Computed values

crystal; space group; system; theory; remark; hafnium-177 hyperfine interaction tensor eigenvalue closest to zero [MHz]; ¹⁷⁷Hf principal hyperfine coupling constant (middle by magnitude) [MHz]; ¹⁷⁷Hf principal hyperfine coupling constant (largest in magnitude) [MHz]
monoclinic HfO2; P21/c, No. 14; vacancy on the O sublattice (VO), charge -2, spin 1, on the O site with 4 Hf at a mean 2.20 Å, about C1 symmetry, nucleus: Hf with 6 O at 2.09 to 2.25 Å, 3.25 Å from the atom with the most spin; HSE; "hardly checked against measurements for such a metal; the ground state is unsure; the orbital term is left out, and may be large; the isotropic part lacks core polarization"; 0.68; -6.45; -11.8
ordered Hf0.5Zr0.5O2; Pc, No. 7; O-site C (CO), polar orthorhombic phase, Hf and Zr in alternate (001) planes, charge +3, spin 1/2, on the O site with 2 Hf and 2 Zr at a mean 2.19 Å, about C1 symmetry, nucleus: Hf with 7 O at 2.04 to 2.27 Å, 4.8 Å from the atom with the most spin; HSE; the isotropic part lacks core polarization; 11.2; 11.5; 12.9